DFT results

Cu<sub>6</sub>ZrWS<sub>8</sub> (No. 216) by r²SCAN -> largest Pockels coefficient 0.31 pm/V, largest n3r 4.74 pm/V, largest n3r over the permittivity along the field 0.72 pm/V, refractive index 2.479
LiBiF<sub>4</sub> (No. 88) by HSE06 -> electronic permittivity 2.68, refractive index 1.64, birefringence 0.077, reflectance below the gap 0.058, electronic polarisability 6.68 Å³ per formula unit
rock-salt YSb by r²SCAN with spin–orbit coupling (remark: The undoped crystal's own electrons and holes change the coefficient by 10 μV/K or more up to 10²¹ per cm³ at 300 K, up to 10²¹ at 600 K and up to 10²¹ at 900 K, and the second set's often at heavier doping and lower temperature too. Those values, of which some even have their sign reversed, hang on the overlap, and on giving electrons and holes the same relaxation time. r2SCAN can close a real gap. HSE06 gives these bands no gap) -> undoped Seebeck coefficient (300 K) -8 μV/K, undoped Seebeck coefficient (600 K) -16 μV/K, undoped Seebeck coefficient (900 K) -21 μV/K
ilmenite-type LiNbO<sub>3</sub> by r²SCAN -> static dielectric constant 21.6; vs lab value: LiNbO3 (R3c): static permittivity 28 (single crystal, along polar axis)
Cu<sub>3</sub>PSe<sub>2</sub>S<sub>2</sub> (No. 31) by r²SCAN -> highest polar longitudinal frequency 434 cm-1
ordered In<sub>0.25</sub>Al<sub>0.75</sub>BO<sub>3</sub> (No. 155), positive charge carriers (holes) by HSE06 with spin–orbit coupling (remark: The holes are so heavy that they may hop rather than move in bands, which the calculation assumes) -> Seebeck coefficient at 600 K (doping 1e+18 per cm³) 839 μV/K, Seebeck coefficient at 600 K (doping 1e+19 per cm³) 641 μV/K, Seebeck coefficient at 600 K (doping 1e+20 per cm³) 442 μV/K, Seebeck coefficient at 600 K (doping 1e+21 per cm³) 241 μV/K
CuScZrSe<sub>4</sub> (No. 74) by r²SCAN (remark: without LO-TO splitting) -> highest zone-center phonon 287 cm⁻¹
La<sub>2</sub>MgO<sub>2</sub>Se<sub>2</sub> (No. 115) by r²SCAN -> static dielectric constant 16.0